Simulation summary

CaCuBi (P63/mmc) / PBEsol / volume: 24.0 Å³ per atom